DFT results

monoclinic P21/c Hf₀.₅Zr₀.₅O₂ with 3.12% cation-site Ba doping and 1.56% of O sites vacant for charge compensation, in-plane lattice fixed to the polar phase's (001) plane at -2% biaxial strain, most stable orientation of this phase, one Zr₁₆Hf₁₅BaO₆₃ special quasirandom structure
functional: PBEsol
remark: not checked against measurements
min(apc, bpc, cpc): 4.936 Å
intermediate pseudocubic lattice parameter: 5.157 Å
longest cell edge in the pseudocubic setting: 5.364 Å

unsupported 3-cation-layer (001) slab cleaved from ferroelectric o-HfO₂ (Pca21), bulk polarization along c, pristine surfaces
functional: r2SCAN+rVV10
remark: not checked against measurements; it may have no barrier to the lower form; only metastable
average nearest-neighbour bond length in cation plane 1 starting from the polarisation's positive face: 2.020 Å
average nearest-neighbour bond length in cation plane 2 starting from the polarisation's positive face: 2.096 Å
average nearest-neighbour bond length in cation plane 3 starting from the polarisation's positive face: 2.071 Å

amorphous SiO₂ with a surface Si-CH₃ density of 4.1 nm⁻², etch step (*O)3Si(CH3) + HF(g) + HF(g) → (*O)3SiF + CH4(g) + HF(g) (HF replacing CH3, with a second HF as the proton's relay), Si site with initial Si-O bond lengths of 1.62, 1.64 and 1.67 Å and Si-C of 1.85 Å, cleavage of the 1.85 Å bond, 1.45 nm² surface cell
functional: HSE06-D3(BJ)//r2SCAN+rVV10
remark: not checked against measurements; one patch of a glass that a learned potential made; one site of one small amorphous model
simultaneous adsorption energy of both reactant molecules (below zero when bound): -0.85 eV

surface reaction BF(ads) → B(ads) + F(ads) on Mo(321)
functional: rev-vdW-DF2
remark: this method missed its lab check
activation energy from the adsorbed reactant: 0.63 eV

tetragonal zirconium dioxide, Sn-on-Zr substitution, atoms exchanged with reservoirs of the pure elements
functional: rev-vdW-DF2 with HSE06 band edges
remark: not checked against measurements
formation energy for EF in the middle of the band gap: 5.89 eV
favoured charge state with the Fermi energy at the middle of the band gap: 0.00 e

gas-phase dissociative ionization e⁻ + c-C4H6F2 → C4H6F⁺ (SMILES F[C]1CCC1) + F + 2 e⁻, parent molecule: 1,1-difluorocyclobutane
functional: r2SCAN-D4//ωB97X-D3(BJ)
minimum energy thermochemically required for the reaction at 0 K: 12.17 eV

beta-silicon nitride, Ti–vacancy defect pair (Ti_Si–v_N), charge 0, spin 1/2, on the N site with 3 Si at a mean 1.73 Å, about Cs symmetry, nucleus: N with 3 Si at 1.73 to 1.75 Å, 3.51 Å from the atom with the most spin, mean of 2 alike
functional: HSE06
smallest-magnitude principal value of the ¹⁴N hyperfine tensor: 3.70 MHz
nitrogen-14 hyperfine interaction tensor eigenvalue with the middle absolute value: 3.75 MHz
largest-magnitude principal component of the nitrogen-14 hyperfine interaction: 6.92 MHz
part of the ¹⁴N hyperfine constant a_iso due to core-electron spin polarization: -0.84 MHz

amorphous InGaZnO4, Ga atom (bonded to 4 O; 3.66 Å from the defect) at interstitial H (charge -1; as H on metal; nearest metals Ga at 1.9 Å, In at 1.9 Å, Ga at 3.2 Å, Ga at 3.2 Å and Ga at 3.4 Å)
functional: r2SCAN
remark: not checked against measurements; a learned potential made the glass; usually not the lowest form at this charge; includes a lasting rearrangement of the glass; without the cell's charged background, about 0.2 eV higher per unit of positive charge; with the core hole its sign may differ
initial-state contribution to the Ga 1s binding energy shift from the average over Ga atoms in the defect-free film: 0.41 eV
change in the atom's initial-state Ga 1s binding energy on introducing the defect: -0.07 eV

the gas-phase dissociative ionization e⁻ + BH2(OSiMe3) → BH2⁺ + OSiMe3 + 2 e⁻
functional: r2SCAN-D4//ωB97X-D3(BJ)
remark: not checked against measurements
minimum energy thermochemically required for the reaction at 0 K: 14.78 eV

beta-Ga2O3 (C2/m), interstitial C, net spin 1 μB at charge -1 and 0 μB at charge -2
functional: HSE06
remark: the host also self-traps holes; from an extrapolated curve; such barriers missed their lab check, and real ones can be far lower
classical hole trapping barrier from configuration-coordinate potential energy curves, defect charge -2 before capture: 1.91 eV

amorphous ternary oxide containing indium and zinc in a mole ratio of 1 to 3, Zn atom (bonded to 5 O; 3.17 Å from the defect) at an O vacancy holding one H (charge +1; as H on metal; the missing O was bonded to 2 In and 2 Zn; nearest metals In at 2.1 Å, Zn at 2.2 Å, In at 2.5 Å, Zn at 2.7 Å and Zn at 2.7 Å)
functional: HSE06 on r2SCAN geometries
remark: such values missed their lab check; a learned potential made the glass
electric quadrupole interaction constant C_Q(⁶⁷Zn): 21.8 MHz

InMe3 adsorbed on fluorinated α-Al2O3(0001), with 15.3 bridging F per nm², undissociated, 0.73 molecules/nm²
functional: RPA@PBEsol//r2SCAN+rVV10
remark: not checked against measurements
ΔE_ads (negative means binding): -0.28 eV